compound, space group, method, result
CaCo4In6, I-42m, DFT-r2SCAN, smallest cobalt–cobalt separation d_min 2.36 Å; shortest Co–In distance 2.61 Å; shortest Ca–In distance 3.25 Å
TaMnP, P-62m, DFT-r2SCAN, "ε″ (interband, 0.5 eV) 77; ε″ (interband, 0.75 eV) 50; ε″ (interband, 1 eV) 42; ε″ (interband, 1.25 eV) 35; ε″ (interband, 1.5 eV) 31; ε″ (interband, 2 eV) 25"
CrCu2Ni9, P4/mmm, DFT-r2SCAN, ⟨V_Bader⟩(Cr) 9.5 Å^3; ⟨V_Bader⟩(Ni) 11.0 Å^3; ⟨V_Bader⟩(Cu) 10.5 Å^3
AcK2O4Tl, P2/m, DFT-r2SCAN, CBM effective mass 0.36 m_0
Pd8Sb2As, C2/m, DFT-r2SCAN, "ε″ (interband, 3 eV) 10; ε″ (interband, 5 eV) 6.9"
Zr2Fe3Al, R-3m, DFT-r2SCAN, ⟨V_Bader⟩(Zr) 15.1 Å^3; ⟨V_Bader⟩(Fe) 16.8 Å^3; ⟨V_Bader⟩(Al) 11.4 Å^3
AuIrMg2, P4/mmm, DFT-r2SCAN, theoretical energy gap including spin-orbit interaction 0.00 eV
Al2F9Mo, P-3m1, DFT-HSE06, maximum absolute local magnetic moment on Mo (atomic-sphere integration) 1.75 μ_B